Computed values

Calculations on Ru(Me-amd)2(CO)2 adsorbed on Al-terminated RuAl(100) precovered with 2.5 CH3 per nm² (1.61 nm² cell, Me-amd: N,N'-dimethylacetamidinate) with rev-vdW-DF2 yield a shortest bond from adsorbate N to surface Al of 2.02 Å, a shortest bond from adsorbate O to surface Al of 1.96 Å, a shortest bond from adsorbate C to surface Al of 2.05 Å, a longest Ru-N bond length within the adsorbate of 2.34 Å, a longest C-N bond length within the adsorbate of 1.49 Å and a longest C-C bond length within the adsorbate of 1.51 Å.